Simulation summary

compound; system; theory; remark; result
clean Ru(0001); "reaction RuO4 → RuO3* + O* at a full inhibitor layer of ethanol (bound by EtOH → C2H5O* + ½ H2; 5.7 per nm²), less one molecule per cell,, in-plane cell area 1.57 nm², pressure of the gas 10 Pa"; transition-state theory on r2SCAN+rVV10; "not checked against measurements; an unconfirmed saddle; other bonds change too; the inhibitors move aside, over an unknown barrier; with estimated vibrations"; "log10 of the rate constant of the reverse reaction in s⁻¹ at 250 °C 8.9; log10 γ (γ = reaction probability per collision) at 250 °C 0.0"
pristine (100) surface of TiN; "reaction MoCl5 → MoCl4* + Cl* at a full inhibitor layer of CF3COOH (bound by CF3COOH → C2O2F3* + ½ H2; 5.6 per nm²), less one molecule per cell,, in-plane cell area 1.78 nm², pressure of the gas 10 Pa"; transition-state theory on rev-vdW-DF2//r2SCAN+rVV10; "not checked against measurements; with estimated vibrations"; "log10 of the rate constant of the reverse reaction in s⁻¹ at 400 °C 12.2; log10(r_fwd / s⁻¹) per site at 400 °C, reverse reaction neglected 2.8"